Calculated properties

Formula	Case	Theory	Remark	ε(+3/+1) − E_VBM of bixbyite In2O3 [eV]
vacant O site with hydrogen introduced, located close to where amorphous Al2O3 meets the (001) face of bixbyite In2O3	z = 1.9 Å into amorphous Al2O3, with z = 0 at interface 1	HISS	one site in one model; one charge is only metastable; the passivant doesn't stay bonded at the defect; includes a wider rearrangement of the stack; its depth differs with its charge; the same calculation in HSE06 missed its lab check	4.41